[DFT (r2SCAN)] K2CdSi (space group Cmcm, No. 63): density = 2.740 g/cm³, mean distance to the nearest neighbour = 3.059 Å, lattice constant a = 10.48 Å, lattice constant b = 8.095 Å, lattice constant c = 6.247 Å, mean distance from the Si site to its 2 nearest neighbours = 2.554 Å
[DFT (r2SCAN)] Zr3Au5 (space group P4/mmm, No. 123): density = 13.70 g/cm³, mean distance to the nearest neighbour = 2.917 Å, lattice constant a = 3.555 Å, mean distance from the Zr site to its first shell of neighbours = 3.085 Å
[DFT (r2SCAN)] SnGe2Pb2 (space group Imm2): density = 6.930 g/cm³, mean distance to the nearest neighbour = 2.714 Å, lattice constant a = 4.411 Å, lattice constant b = 4.473 Å, lattice constant c = 32.96 Å, mean distance from the Pb site to its 4 nearest neighbours = 2.894 Å
[DFT-PBEsol] Ag7Au2Sn3 (space group P3m1): density = 11.09 g/cm³, mean distance to the nearest neighbour = 2.889 Å, lattice constant a = 3.028 Å, lattice constant c = 28.39 Å, mean distance from the Au site to its first shell of neighbours = 2.937 Å
[hybrid DFT (HSE06)] Cd4SeSPo2 (space group Fmm2, No. 42): density = 6.253 g/cm³, mean distance to the nearest neighbour = 2.682 Å
[r²SCAN+D3(BJ)] Y2OS2 (space group P4/nmm, No. 129): density = 4.213 g/cm³, mean distance to the nearest neighbour = 2.436 Å, lattice constant a = 3.847 Å, lattice constant c = 13.73 Å, mean distance from the Y site to its first shell of neighbours = 2.494 Å
[DFT (r2SCAN)] V2CO (space group P6_3/mmc, No. 194): density = 5.903 g/cm³, mean distance to the nearest neighbour = 2.042 Å, lattice constant a = 2.939 Å, lattice constant c = 9.767 Å, mean distance from the O site to its 6 nearest neighbours = 2.204 Å
[hybrid DFT (HSE06)] Ga2PN (space group Pmc2_1, No. 26): density = 4.965 g/cm³, mean distance to the nearest neighbour = 2.071 Å, lattice constant a = 3.513 Å, lattice constant b = 6.100 Å, lattice constant c = 5.756 Å, mean distance from the N site to its 4 nearest neighbours = 2.005 Å
[DFT-PBEsol] Ti3Rh6Fe2Ir (space group C2/m, No. 12): density = 10.95 g/cm³, mean distance to the nearest neighbour = 2.613 Å, lattice constant a = 9.136 Å, lattice constant b = 5.414 Å, lattice constant c = 6.538 Å, β of the conventional cell = 92.76 °
[DFT (r2SCAN)] TaO2 (space group Fm-3m): density = 11.53 g/cm³, mean distance to the nearest neighbour = 2.151 Å, lattice constant a = 4.968 Å, shortest distance from Ta to another atom = 2.151 Å [observed: TaO2 (P42/mnm): density 9950 kg/m³]
[DFT (r2SCAN)] Ni3AuC (space group Pm-3m, No. 221): density = 11.52 g/cm³, mean distance to the nearest neighbour = 2.065 Å, lattice constant a = 3.814 Å, mean distance from the C site to its 6 nearest neighbours = 1.907 Å
[DFT-PBEsol] Rb2I3Br (space group C2/m, No. 12): density = 3.195 g/cm³, mean distance to the nearest neighbour = 3.186 Å, lattice constant a = 10.08 Å, lattice constant b = 5.475 Å, lattice constant c = 12.77 Å, β of the conventional cell = 111.3 °
[DFT (r2SCAN)] In3Ga2BN6 (space group P3m1, No. 156): density = 6.340 g/cm³, mean distance to the nearest neighbour = 1.911 Å, lattice constant a = 3.286 Å, lattice constant c = 16.21 Å, mean distance from the N site to its first shell of neighbours = 2.012 Å
[DFT (r2SCAN)] BaCaTaNbO6 (space group F-43m, No. 216), +3% [001] uniaxial strain: density = 6.724 g/cm³, mean distance to the nearest neighbour = 2.183 Å, shortest distance from Ca to its first shell of neighbours = 2.846 Å, longest distance from Ca to its first shell of neighbours = 2.898 Å, mean transverse strain = -0.616 %
[DFT (r2SCAN)] SrLi2Y3S6 (space group C2/m, No. 12): density = 3.528 g/cm³, mean distance to the nearest neighbour = 2.745 Å, lattice constant a = 6.812 Å, lattice constant b = 11.80 Å, lattice constant c = 6.947 Å, β of the conventional cell = 109.1 °
[hybrid DFT (HSE06)] NaKMg2BiSb (space group Aem2, No. 39): density = 3.972 g/cm³, mean distance to the nearest neighbour = 3.111 Å, lattice constant a = 9.526 Å, lattice constant b = 9.524 Å, lattice constant c = 16.27 Å, mean distance from the Na site to its first shell of neighbours = 3.695 Å